DFT results

B_Zr substitutional defect in amorphous Ru50Zr50, unweighted average over sites | PBEsol on r²SCAN geometries (remark: not checked against measurements; a learned potential made the glass; only 1 site gave a value; sites were chosen for an easy hop of the host's atom) | barrier to hop into a neighbouring Zr vacancy 0.37 eV